Computed values

According to r2SCAN+rVV10, C14H14CoN8O2 (P21/c) has an average volume per atom of 9.5 Å3/atom.
According to DFT-r2SCAN, HfV$_2$Ga$_4$ (I4/mmm) has an average volume per atom of 15.3 Å3/atom.
At the DFT-r2SCAN level, Fe$_2$CoAuN (P4/mmm) shows an average volume per atom of 11.6 Å3/atom.
At the r2SCAN+rVV10 level, ThICl (P2$_1$/m) shows an average volume per atom of 31.8 Å3/atom.
According to DFT-r2SCAN, Y5Sn2Si2 (Cmce) has an average volume per atom of 26.1 Å3/atom.
According to DFT-r2SCAN, Tl$_2$AcMnO$_6$ (P1) has an average volume per atom of 15.0 Å3/atom.
At the DFT-r2SCAN level, Zr$_2$Rh$_3$Cu (P$\bar{3}$m1) shows an average volume per atom of 15.8 Å3/atom.
At the DFT-r2SCAN level, LaPd$_3$Au$_2$ (P6/mmm) shows an average volume per atom of 19.5 Å3/atom.
According to r2SCAN+rVV10, K$_2$CuBr$_5$ (I4mm) has an average volume per atom of 30.6 Å3/atom.
At the DFT-r2SCAN level, MnCu$_{12}$Zn$_3$ (P4/mmm) shows an average volume per atom of 12.0 Å3/atom.
According to r2SCAN+rVV10, MgIrCl6 (C2) has an average volume per atom of 22.9 Å3/atom.
According to DFT-r2SCAN, TiSi$_2$O$_6$ (Pbca) has an average volume per atom of 14.1 Å3/atom.